Crystal, Space group, System, Functional, Remark, Result
gaseous [Sb(OH)3]2, -, -, PBE0-D3(BJ), -, closest Sb-O separation between the central atom and its ligands 1.936 Å; longest antimony-oxygen distance from centre to ligand 2.430 Å; intrinsic atomic orbital (IAO) charge of the central Sb atom 1.49 e; Bader charge of the central Sb atom 1.96 e; distance between the two central atoms 3.722 Å
SiH₂ on W(110), -, -, rev-vdW-DF2, -, "net Bader charge of the adsorbate -0.42 e; adsorbate-induced work function change, one adsorbate per 1.14 nm² -0.12 eV; highest adsorbate normal-mode frequency (harmonic approximation) 2124 1/cm"
4H-carborundum, P6₃mc, "native C interstitial, 4H polytype, charge +2, Cs symmetry, local vibrational mode: the 2nd highest of 2, an asymmetric Si-C-Si stretch, in a phonon gap", HSE06 at r2SCAN's lattice, "its lab check passed, but had no case like this", ν_harm 687 1/cm
Ti_Mo–V_Se complex in free-standing monolayer 2H-MoSe₂, -, -, rev-vdW-DF2, not checked against measurements, "formation energy when neutral (from hcp Ti, bcc Mo and solid Se) 2.13 eV"
the gas-phase dissociation Hf(GeH3)Cl3 → HfCl3 + GeH3, -, -, r2SCAN-D4//ωB97X-D3(BJ), not checked against measurements, bond dissociation energy at 0 K 2.55 eV
cadmium(II) telluride, F-43m, extrinsic stacking fault (ESF) on (111), PBEsol on r2SCAN geometries, not checked against measurements, fault energy per unit area 11.8 mJ/m²
amorphous ternary oxide containing indium and gallium in a mole ratio of 1 to 1, -, "O atom (bonded to 3 In; 2.94 Å from the defect) at an O vacancy (charge 0; the missing O was bonded to 2 In and 1 Ga; nearest metals Ga at 1.7 Å, In at 1.9 Å, In at 2.0 Å, Ga at 3.7 Å and In at 3.7 Å)", r2SCAN, not checked against measurements; a learned potential made the glass; the structure isn't a minimum in HSE06; with the core hole its sign may differ, initial-state ΔBE(O 1s) vs. the O mean in the defect-free film -0.29 eV; initial-state O 1s core-level binding energy shift relative to the same atom in the defect-free structure 0.18 eV
gaseous TaCl3⁺, -, "doublet, cation of: tantalum trichloride", ωB97X-D3(BJ), -, Ta–Cl distance (center to ligand) 2.202 Å; Cl–Ta–Cl valence angle 120 deg
gaseous [Mo(OMe)4]2, -, -, r2SCAN-D4//PBE0-D3(BJ), a ground state's spin is unsure, energy of the quintet relative to the singlet 2.8 kJ/mol
Si adatom on Si-terminated fluorite CoSi2(311), -, "ideal cut, lowest-energy termination", r2SCAN, not checked against measurements; this ideal face wouldn't be stable in equilibrium, "ν_imag at the saddle point (magnitude), across [0-11] 2.7 THz"
"In-Ga-Zn oxide (amorphous, 10:1:1 metal atomic ratio)", -, "In atom (bonded to 5 O; 2.26 Å from the defect) at an O vacancy (charge +2; the missing O was bonded to 3 In; nearest metals In at 1.7 Å, In at 2.3 Å, In at 2.4 Å, In at 3.1 Å and In at 3.3 Å)", LAK on r2SCAN geometries, "such values missed their lab check, which had only other elements; a learned potential made the glass; includes a lasting rearrangement of the glass", C_Q (e²qQ/h) of ¹¹⁵In 233 MHz
adsorbate-free α-Al₂O₃(0001), -, "etch step CH2F2(g) → CH2F (on 1 O) + F (on 1 Al) (CH2F2 breaking its C-F bond), 1.37 nm² cell", r2SCAN+rVV10, charges from the smooth valence density, "Bader charge QB (reacting O, TS) -1.56 e; Bader charge QB (reacting Al, TS) 2.49 e; Bader charge QB (reacting C, TS) 0.75 e; Bader charge QB (reacting F, TS) -0.77 e"
α-gallium(III) nitride, -, "F in an interstitial position, charge 0, spin 1/2, about Cs symmetry, nucleus: N with 3 Ga at 1.88 to 1.95 Å and 1 F at 2.14 Å, with the most spin", HSE06, this charge is never the stable one, net p-electron spin within the atom's projector augmented-wave sphere 0.540 electrons
gaseous RuO2H2⁺, -, "doublet, rearranged, cation of: dihydridodioxoruthenium", ωB97X-D3(BJ), -, shortest Ru–O distance 1.625 Å; shortest Ru–H distance 1.820 Å
tBuNH2 adsorbed on bare Ir(111), -, "coverage 0.98 per nm², intact", vdW-DF2, the same calculation in r2SCAN+rVV10 missed its lab check, "adsorption energy, defined as E(adsorbate/surface) − E(surface) − E(free adsorbate) -1.10 eV"
Co(iPr-amd)2 adsorbed on Co(0001), -, "iPr-amd: N,N'-diisopropylacetamidinate", detailed balance with unit sticking on optB88-vdW//rev-vdW-DF2, the same calculation in rev-vdW-DF2 missed its lab check on binding energies, common logarithm of the desorption rate coefficient k_des in s⁻¹ at 200 °C -12.9; common logarithm of the desorption rate coefficient k_des in s⁻¹ at 300 °C -6.9; common logarithm of the desorption rate coefficient k_des in s⁻¹ at 400 °C -2.7
Rb-Au compound RbAu₅, P6/mmm, r2SCAN structure, PBEsol + Boltzmann transport with a constant mean free path, the same calculation in r2SCAN missed its lab check, "nH(295 K) from the magnitude of the mean Hall coefficient 3.49 ×10²² cm⁻³; μ_Hall/ℓ (T = 295 K, MFP ℓ in nm) 0.927 cm²/(V s)"
amorphous HfO2 with 6.7 OH per nm², -, "reaction SiMe3(NEt2) → SiMe3* + NEt2* (SiMe3(NEt2) = (diethylamino)trimethylsilane), 1.19 nm² cell, gas at 10 Pa", transition-state theory on rev-vdW-DF2//r2SCAN+rVV10, "this method missed its lab check on sticking probabilities; a product has no bond to the surface, and might desorb; one patch of a glass that a learned potential made; the product can fall back, so it assumes a further step that takes 1 s; with estimated vibrations", "common logarithm of the net per-site reaction rate in s⁻¹ at 150 °C, competition from other reactions ignored -15.3; common logarithm of the net per-site reaction rate in s⁻¹ at 250 °C, competition from other reactions ignored -14.5; common logarithm of the net per-site reaction rate in s⁻¹ at 350 °C, competition from other reactions ignored -14.9; common logarithm of the net per-site reaction rate in s⁻¹ at 450 °C, competition from other reactions ignored -15.2"
HfSiO₄ in non-crystalline form, -, "reaction Si-O + H2O → Si-OH + H-O of one molecule with one Si-O bond, at one 1.68 Å bond picked for a low product, with the attacked Si bonded to 4 O, and the leaving O to 2 Si at an angle of 130° to the bond", PBE0-D3(BJ) on r2SCAN+rVV10 geometries, "barely checked against measurements; a learned potential made the glass; other bonds change too; probably about 0.2 eV too low, to judge by coupled cluster on molecules; the search is unsure in glasses with a metal; includes the molecule's move from another atom, where it may react more easily", reaction barrier measured from the molecule's most stable state beside the bond 3.17 eV
MnP-type nickel monosilicide, Pnma, "O diffusing interstitially, path: the lowest for long-range travel along one line", r2SCAN, a rival form or path lies close; not checked against measurements, "migration volume (positive if pressure raises the barrier) -1.5 Å^3; dE_m/dε for in-plane biaxial strain, (001) plane (ε > 0 in tension) -70 meV/%; strain derivative of the migration barrier for uniaxial stress along [100] (tensile strain positive) -45 meV/%"
free-standing fluorite-type CeO₂ (Fm-3m) nanosheet with (111) faces and 5 cation layers, -, with 5 H2O taken up on each face per 51 Å² cell, r2SCAN+rVV10, not checked against measurements, "layer-averaged cation Bader charge (cation layer 1 from the surface, mean of top and bottom) 2.40 e; layer-averaged cation Bader charge (cation layer 2 from the surface, mean of top and bottom) 2.39 e; layer-averaged cation Bader charge (cation layer 3 from the surface, mean of top and bottom) 2.39 e"
"HBr adsorbed on fluorinated wurtzite ZnO(10-10), with 11.9 F per nm²", -, "coverage 0.75 per nm², reacted: split into Br (on Zn) and H (on O), 1 Br-H bond opened", ωB97M-V//r2SCAN+rVV10, "not checked against measurements; the surface is metastable, as it has a lower form; other products may be lower", "reaction energy for chemisorption from the gas, with reaction at the surface (negative = exothermic) -1.46 eV"
H₂ on Ru(0001), -, -, rev-vdW-DF2, -, shortest H–Ru bond length between adsorbate and surface 1.74 Å; d_H–H of the adsorbed species 0.92 Å
"In-Ga-Zn oxide (amorphous, 5:1:3 metal atomic ratio)", -, "Ga atom (bonded to 5 O at 1.84 to 2.06 Å), defect-free, quenched sample 4", LAK on r2SCAN geometries, such values missed their lab check; a learned potential made the glass, nuclear quadrupole coupling constant C_Q of ⁷¹Ga -14.6 MHz